formula; space group; system; theory; remark; ionization potential [eV]
Cd2TeSe; I-42d; (110) surface, ending in Cd over TeSe, from the bulk band edges; HSE06 hybrid DFT; -; 5.96
(010)-oriented ZnCaSrSbAs surface; Cmc2_1; outermost layer Sr, subsurface As, from the bulk band edges; HSE06 hybrid DFT; -; 2.45
(101)-oriented NaH4PO8S surface; P2_1; outermost layer Na, subsurface H, from the bulk band edges; HSE06 hybrid DFT; -; 8.87
Ba2TbNbO6 (barium terbium niobium oxide); I4/m; (110) surface plane, outermost layer O, subsurface TbNbO2, from the bulk band edges; r2SCAN meta-GGA; 4f levels left out; 5.69
(211)-oriented Sn2Ag3Ge3P6 surface; I-43m; outermost layer Ag, subsurface Ge2P2, from the bulk band edges; HSE06 hybrid DFT; -; 4.38
(001)-oriented BaSc2Se4O12 surface; P-1; outermost layer half a plane of BaSc, subsurface 2 O, from the bulk band edges; r2SCAN meta-GGA; -; 5.86
(011)-oriented ordered Sn0.25Ge0.75O2 surface; Immm; outermost layer 2 O, subsurface SnGe, from the bulk band edges; r2SCAN meta-GGA; -; 8.34
MgNb2S4 (magnesium niobium sulfide); Pnnm; (010) surface plane, outermost layer half a plane of Mg, subsurface 2 S, from the bulk band edges; r2SCAN meta-GGA; -; 2.38
(101)-oriented GaInCuAgTe4 surface; I-4; outermost layer Ag, subsurface Te, from the bulk band edges; HSE06 hybrid DFT; -; 5.19
LiSrSb (lithium strontium antimonide); Pnma; (100) surface plane, outermost layer half a plane of Sr, subsurface Li, Sb, Sb, Li, 2 Sr and Li, from the bulk band edges; r2SCAN+rVV10; The ionisation energy lies outside the usual range, so it may be wrong; 1.76
TlAgTe (thallium silver telluride); Pnma; (100) surface plane, outermost layer Tl, subsurface Ag, from the bulk band edges; r2SCAN+rVV10; -; 4.32
ytterbium orthotantalate (YbTaO4); P2/c; (001) surface plane, outermost layer half a plane of O, subsurface O, YbTa, O and 2 O, from the bulk band edges; HSE06 hybrid DFT; -; 8.82
NaNdS2 (sodium neodymium sulfide); R-3m; (10-11) surface plane, outermost layer half a plane of Na, subsurface S, from the bulk band edges; r2SCAN meta-GGA; 4f levels left out; 5.40
(11-20)-oriented AlZnAsSe surface; R3m; outermost layer AlZnAsSe, subsurface AlZnAsSe, from the bulk band edges; HSE06 hybrid DFT; -; 5.95
HfS3; P21/m; (10-1) surface, ending in half a plane of S over Hf, half a plane of S and S, from the bulk band edges; r2SCAN+rVV10; -; 5.93
thortveitite-type In2Ge2O7; C2/m; (010) surface, ending in In over 2 O, from the bulk band edges; r2SCAN meta-GGA; -; 7.58
Na2S2O7; P-1; (001) surface, ending in O over 2 O, from the bulk band edges; HSE06 hybrid DFT; -; 8.84
MgHgSn2As4 (magnesium mercury tin arsenide); I-4; (110) surface plane, outermost layer HgSnAs2, subsurface MgSnAs2, from the bulk band edges; HSE06 hybrid DFT; -; 5.36
Ca3Bi2Te6 (calcium bismuth telluride); R-3m; (0001) surface plane, outermost layer Te, subsurface Bi, from the bulk band edges; r2SCAN+rVV10; -; 5.26
Ba4RhO6 (barium rhodium oxide); R-3c; (10-11) surface plane, outermost layer half a plane of Rh, subsurface 2 O, from the bulk band edges; HSE06 hybrid DFT; -; 4.00
(110)-oriented half-Heusler NiTbSb surface; -; outermost layer NiTbSb, subsurface NiTbSb, from the bulk band edges; HSE06 hybrid DFT; 4f levels left out; 3.71
(010)-oriented olivine-type Ca2GeS4 surface; -; outermost layer half a plane of Ca, subsurface S, from the bulk band edges; HSE06 hybrid DFT; -; 5.90
α-KHF2; I4/mcm; (100) surface, ending in F over KH, from the bulk band edges; HSE06 hybrid DFT; -; 9.83
Ba4ZrO6 (barium zirconium oxide); R-3c; (01-12) surface plane, outermost layer O, subsurface 2 Ba, from the bulk band edges; r2SCAN meta-GGA; -; 2.88